{"formula": "GaBiCu2O4", "sg": "P-3m1", "xc": "r²SCAN", "theoretical density [g/cm³]": 7.086, "mean nearest-neighbor separation [Å]": 1.926, "length of lattice vector a [Å]": 3.264, "lattice parameter c [Å]": 11.93, "Cu-site bond length averaged over the 2 nearest neighbours [Å]": 1.831}
{"formula": "GeTi2SnS6", "sg": "P4/mmm", "xc": "PBEsol", "ΔE_f [eV atom⁻¹]": -0.57}
{"formula": "PbVS2", "sg": "P6_3/mmc", "case": "(11-20)-plane biaxial strain: -3%", "xc": "PBEsol", "strain energy per atom [meV atom⁻¹]": 23.40, "average in-plane stress (tensile positive) [GPa]": -6.439}
{"formula": "carbon", "case": "2D sheet", "xc": "HSE06", "remark": "doubtful", "work function [eV]": 4.26}